{"compound": "polar orthorhombic (Pca21) HfO2 with La on 18.8% of the cation sites and compensating vacancies on 4.69% of the O sites", "system": "stress-free, one quasi-random Hf26La6O61 cell", "method": "DFT-PBEsol", "remark": "not checked against measurements; the polar phase is strongly distorted", "⟨ε∞⟩": 5.02}
{"compound": "m-Hf₀.₅Zr₀.₅O₂ (space group P21/c) with substitutional Al at 3.12% and Ga at 3.12% of cation sites plus charge-compensating vacancies at 1.56% of O sites", "system": "stress-free, Hf₁₅Zr₁₅AlGaO₆₃ SQS supercell, one configuration", "method": "DFT-r2SCAN", "remark": "not checked against measurements", "⟨ε∞⟩": 4.61}
{"compound": "barium-doped tetragonal HfO₂ (space group P42/nmc) with Ba on 3.12% of its cation sites and compensating vacancies on 1.56% of its O sites", "system": "coherent with the (111) plane of the polar phase at -1% biaxial strain, in its own most stable orientation, one SQS supercell (Hf₃₁BaO₆₃)", "method": "r2SCAN+rVV10", "remark": "not checked against measurements; the tetragonal cell is distorted, and is tetragonal only on average", "⟨ε∞⟩": 4.75}
{"compound": "tetragonal HfO₂:Sn (P42/nmc, Sn at 6.25% of cations)", "system": "coherent with the (111) plane of the polar phase at -2% biaxial strain, in its own most stable orientation, one SQS supercell (Hf₃₀Sn₂O₆₄)", "method": "DFT-r2SCAN", "remark": "not checked against measurements; the tetragonal cell is distorted, and is tetragonal only on average", "⟨ε∞⟩": 4.59}
{"compound": "monoclinic (P21/c) HfO2 with Al on 3.12% of the cation sites, Gd on 3.12% of the cation sites and compensating vacancies on 1.56% of the O sites", "system": "stress-free, one quasi-random Hf30AlGdO63 cell", "method": "DFT-r2SCAN", "remark": "not checked against measurements", "⟨ε∞⟩": 4.49}
{"compound": "3.12 cat.% Ge-doped tetragonal ZrO₂ (P42/nmc) with 3.12% uncompensated O vacancies per O site", "system": "stress-free, Zr₃₁GeO₆₂ SQS supercell, one configuration", "method": "DFT-HSE06", "remark": "not checked against measurements", "⟨ε∞⟩": 5.06}
{"compound": "m-ZrO₂ (space group P21/c) with substitutional La at 12.5% and Ce at 6.25% of cation sites plus charge-compensating vacancies at 3.12% of O sites", "system": "stress-free, Zr₂₆La₄Ce₂O₆₂ SQS supercell, one configuration", "method": "r2SCAN+rVV10", "remark": "not checked against measurements", "⟨ε∞⟩": 4.90}
{"compound": "polar Pca2₁ HfO₂ with cation-site fractions of 12.5% Lu and 12.5% Ta", "system": "stress-free, Hf₂₄Lu₄Ta₄O₆₄ SQS supercell, one configuration", "method": "DFT-r2SCAN", "remark": "not checked against measurements", "⟨ε∞⟩": 4.77}
{"compound": "gallium-doped tetragonal Hf₀.₇₅Zr₀.₂₅O₂ (space group P42/nmc) with Ga on 6.25% of its cation sites and compensating vacancies on 1.56% of its O sites", "system": "stress-free, Hf₂₃Zr₇Ga₂O₆₃ SQS supercell, one configuration", "method": "DFT-HSE06", "remark": "not checked against measurements; the tetragonal cell is distorted, and is tetragonal only on average; the cell is held, and may deform if free", "⟨ε∞⟩": 4.41}
{"compound": "tetragonal P42/nmc HfO₂ with La and Mo substituting 6.25% and 3.12% of the cations, respectively", "system": "stress-free, Hf₂₉La₂MoO₆₄ SQS supercell, one configuration", "method": "r2SCAN+rVV10", "remark": "not checked against measurements; the tetragonal cell is distorted, and is tetragonal only on average", "⟨ε∞⟩": 4.84}
{"compound": "tetragonal HfO₂:Sn (P42/nmc, Sn at 37.5% of cations)", "system": "stress-free, Hf₂₀Sn₁₂O₆₄ SQS supercell, one configuration", "method": "r2SCAN+rVV10", "remark": "not checked against measurements; the tetragonal cell is distorted, and is tetragonal only on average", "⟨ε∞⟩": 4.60}
{"compound": "magnesium-doped tetragonal HfO₂ (space group P42/nmc) with Mg on 6.25% of its cation sites and compensating vacancies on 3.12% of its O sites", "system": "coherent with the (111) plane of the polar phase at +2% biaxial strain, in its own most stable orientation, one SQS supercell (Hf₃₀Mg₂O₆₂)", "method": "r2SCAN+rVV10", "remark": "not checked against measurements; the tetragonal cell is distorted, and is tetragonal only on average", "⟨ε∞⟩": 4.60}
{"compound": "O-deficient t-Hf₀.₇₅Zr₀.₂₅O₂ (P42/nmc) with 6.25% of O sites vacant and uncompensated", "system": "stress-free, Hf₂₄Zr₈O₆₀ SQS supercell, one configuration", "method": "r2SCAN+rVV10", "remark": "not checked against measurements; the cell is held, and may deform if free", "⟨ε∞⟩": 5.80}
{"compound": "europium-doped Hf₀.₅Zr₀.₅O₂, monoclinic P21/c polymorph, 18.8% cation-site substitution, 4.69% of O sites vacant as compensation", "system": "stress-free, Hf₁₃Zr₁₃Eu₆O₆₁ SQS supercell, one configuration", "method": "DFT-PBEsol", "remark": "not checked against measurements", "⟨ε∞⟩": 4.93}
{"compound": "gallium-doped tetragonal ZrO₂ (space group P42/nmc) with Ga on 6.25% of its cation sites and compensating vacancies on 1.56% of its O sites", "system": "coherent with the (111) plane of the polar phase at +2% biaxial strain, in its own most stable orientation, one SQS supercell (Zr₃₀Ga₂O₆₃)", "method": "DFT-r2SCAN", "remark": "not checked against measurements; the tetragonal cell is distorted, and is tetragonal only on average", "⟨ε∞⟩": 4.94}
{"compound": "tetragonal (P42/nmc) Hf0.5Zr0.5O2 with Er on 12.5% of the cation sites and compensating vacancies on 3.12% of the O sites", "system": "stress-free, one quasi-random Hf14Zr14Er4O62 cell", "method": "r2SCAN+rVV10", "remark": "not checked against measurements", "⟨ε∞⟩": 4.81}
{"compound": "tetragonal (P42/nmc) Hf0.5Zr0.5O2 with Ba on 3.12% of the cation sites and compensating vacancies on 1.56% of the O sites", "system": "clamped to the polar phase's (001) plane at +3% biaxial strain, in its own lowest orientation, one quasi-random Zr16Hf15BaO63 cell", "method": "DFT-PBEsol", "remark": "not checked against measurements; the tetragonal cell is distorted, and is tetragonal only on average", "⟨ε∞⟩": 5.16}
{"compound": "nickel-doped ZrO₂, monoclinic P21/c polymorph, 6.25% cation-site substitution, 3.12% of O sites vacant as compensation", "system": "stress-free, Zr₃₀Ni₂O₆₂ SQS supercell, one configuration", "method": "DFT (LDA)", "remark": "not checked against measurements; the gap is narrow, which makes responses unsure", "⟨ε∞⟩": 5.49}
{"compound": "monoclinic Hf₀.₅Zr₀.₅O₂, space group P21/c, anion-doped with nitrogen (3.12% of anion sites) and containing 1.56% compensating oxygen vacancies", "system": "stress-free, Hf₁₆Zr₁₆O₆₁N₂ SQS supercell, one configuration", "method": "DFT-r2SCAN", "remark": "not checked against measurements", "⟨ε∞⟩": 4.77}
{"compound": "polar Pca2₁ HfO₂ with cation-site fractions of 3.12% Si and 3.12% Sn", "system": "stress-free, Hf₃₀SiSnO₆₄ SQS supercell, one configuration", "method": "DFT-HSE06", "remark": "not checked against measurements", "⟨ε∞⟩": 4.37}
{"compound": "HfO₂ (polar orthorhombic Pca2₁) doped with Nd on 6.25% of the cation sublattice and charge-balanced by vacancies on 1.56% of O sites", "system": "stress-free, Hf₃₀Nd₂O₆₃ SQS supercell, one configuration", "method": "DFT-r2SCAN", "remark": "not checked against measurements", "⟨ε∞⟩": 4.67}
{"compound": "polar orthorhombic (Pca21) HfO2 with Y on 12.5% of the cation sites and F on 6.25% of the anion sites", "system": "stress-free, one quasi-random Hf28Y4O60F4 cell", "method": "DFT-PBEsol", "remark": "not checked against measurements", "⟨ε∞⟩": 4.89}
{"compound": "3.12 cat.% Sn-doped tetragonal ZrO₂ (P42/nmc) with 3.12% uncompensated O vacancies per O site", "system": "stress-free, Zr₃₁SnO₆₂ SQS supercell, one configuration", "method": "DFT-r2SCAN", "remark": "not checked against measurements", "⟨ε∞⟩": 5.41}
{"compound": "polar o-phase of Hf₀.₅Zr₀.₅O₂ (space group Pca2_1) doped with Nb at 12.5% of cation sites and charge-balanced by vacancies on 3.12% of cation sites", "system": "stress-free, Zr₁₄Hf₁₃Nb₄O₆₄ SQS supercell, one configuration", "method": "DFT-PBEsol", "remark": "not checked against measurements", "⟨ε∞⟩": 5.51}
{"compound": "polar o-phase of Hf₀.₅Zr₀.₅O₂ (space group Pca2_1) doped with W at 6.25% of cation sites and charge-balanced by vacancies on 3.12% of cation sites", "system": "stress-free, Zr₁₅Hf₁₄W₂O₆₄ SQS supercell, one configuration", "method": "DFT (LDA)", "remark": "not checked against measurements", "⟨ε∞⟩": 5.47}
{"compound": "tetragonal (P42/nmc) Hf0.5Zr0.5O2 with Ti on 3.12% of the cation sites", "system": "stress-free, one quasi-random Zr16Hf15TiO64 cell", "method": "DFT (LDA)", "remark": "not checked against measurements", "⟨ε∞⟩": 5.46}
{"compound": "HfO₂ (polar orthorhombic Pca2₁) doped with Nd on 18.8% of the cation sublattice and charge-balanced by vacancies on 4.69% of O sites", "system": "stress-free, Hf₂₆Nd₆O₆₁ SQS supercell, one configuration", "method": "DFT-PBEsol", "remark": "not checked against measurements; the polar phase is strongly distorted", "⟨ε∞⟩": 4.99}
{"compound": "m-Hf₀.₅Zr₀.₅O₂ (space group P21/c) with substitutional Y at 6.25% and Ce at 3.12% of cation sites plus charge-compensating vacancies at 1.56% of O sites", "system": "stress-free, Zr₁₅Hf₁₄Y₂CeO₆₃ SQS supercell, one configuration", "method": "r2SCAN+rVV10", "remark": "not checked against measurements", "⟨ε∞⟩": 4.71}
{"compound": "m-phase HfO₂ (P21/c) with a zirconium content of 50% of all cations", "system": "stress-free, Hf₁₆Zr₁₆O₆₄ SQS supercell, one configuration", "method": "DFT-PBEsol", "remark": "not checked against measurements", "⟨ε∞⟩": 5.13}
{"compound": "polar orthorhombic (Pca21) Hf0.5Zr0.5O2 with Pb on 3.12% of the cation sites and compensating vacancies on 1.56% of the O sites", "system": "stress-free, one quasi-random Zr16Hf15PbO63 cell", "method": "DFT-HSE06", "remark": "not checked against measurements", "⟨ε∞⟩": 4.61}
{"compound": "polar orthorhombic (Pca21) Hf0.5Zr0.5O2 with Y on 12.5% of the cation sites, Ti on 6.25% of the cation sites and compensating vacancies on 3.12% of the O sites", "system": "stress-free, one quasi-random Hf13Zr13Y4Ti2O62 cell", "method": "DFT-r2SCAN", "remark": "not checked against measurements", "⟨ε∞⟩": 4.81}
{"compound": "monoclinic (P21/c) Hf0.5Zr0.5O2 with Al on 6.25% of the cation sites, Ga on 6.25% of the cation sites and compensating vacancies on 3.12% of the O sites", "system": "stress-free, one quasi-random Hf14Zr14Al2Ga2O62 cell", "method": "DFT-r2SCAN", "remark": "not checked against measurements", "⟨ε∞⟩": 4.53}